DFT results

With LDA, we obtain for rock-salt BaTe in Fm-3m (+1.5% uniaxial strain along [110], other dimensions held) (remark: doubtful) an electron effective mass of 0.29 m_0.

Calculations on MgZnSe2 in P63mc with GLLB-SC yield an electron effective mass of 0.16 m_0.

Calculations on ZrSiC2 in #156 (+1.2% uniaxial strain along [11-20]) with r²SCAN (remark: doubtful) yield an electron effective mass of 0.28 m_0.

With LDA, we obtain for NaCl-type SrSe an electron effective mass of 0.36 m_0.

Experiment gives KBr (Fm-3m) an electron mass of 0.7 m_e (polaron, cyclotron resonance). With PBEsol, we obtain for rocksalt KBr in #225 an electron effective mass of 0.37 m_0.

With PBE, we obtain for ScAlN2 in P4/mmm (+3.6% uniaxial strain along [110]) an electron effective mass of 0.26 m_0.

With optB88-vdW, we obtain for GaAl2NP2 in P3m1 (remark: doubtful: the gap is so narrow that the bands may be inverted) an electron effective mass of 0.18 m_0.

With LDA, we obtain for cubic LiI (+1.5% biaxial strain in the (001) plane, other dimensions held) (remark: doubtful) an electron effective mass of 0.58 m_0.

With PBE, we obtain for cubic BaF2 in Fm-3m (at 7.5 GPa) an electron effective mass of 0.47 m_0.

With GFN1-xTB (tight binding), we obtain for c-BN (+1% biaxial strain in the (110) plane) an electron effective mass of 0.91 m_0.

With r²SCAN, we obtain for TlYSe2 in #140 an electron effective mass of 0.38 m_0.

Calculations on KLiTe in #129 (at 1 GPa) with rev-vdW-DF2 yield an electron effective mass of 0.24 m_0.

Calculations on SnGeO4 in Cmmm with PBEsol yield an electron effective mass of 0.19 m_0.

Calculations on NaInO2 in #166 with LDA yield an electron effective mass of 0.28 m_0.

Experiment gives AgCl (Fm-3m) an electron mass of 0.43 m_e (polaron). With PBE+D3(BJ), we obtain for NaCl-type AgCl an electron effective mass of 0.27 m_0.

Calculations on LiInO2 in I41/amd (-1% biaxial strain in the (001) plane) with PBEsol yield an electron effective mass of 0.28 m_0.